Calculated properties

Formula, Symmetry, Theory, Result
tetragonal calcium iron nickel phosphide Ca₂FeNi₃P₄, P4̄m2, r²SCAN, Fe 3d electron count per atom (filled states) 6.8; EF-referenced center of mass of the occupied Fe 3d partial DOS -2.81 eV; Ni 3d electron count per atom (filled states) 8.9; EF-referenced center of mass of the occupied Ni 3d partial DOS -2.42 eV; P 3p electron count per atom (filled states) 4.0; EF-referenced center of mass of the occupied P 3p partial DOS -4.31 eV
monoclinic potassium sodium rhodium fluoride K₃Na₂RhF₉, C2/m, r²SCAN, K 3p electron count per atom (filled states) 6.0; K 3p-band center vs. VBM (occupied states) -10.79 eV; Rh 4d electron count per atom (filled states) 6.6; Rh 4d-band center vs. VBM (occupied states) -3.56 eV; F 2p electron count per atom (filled states) 5.7; F 2p-band center vs. VBM (occupied states) -2.69 eV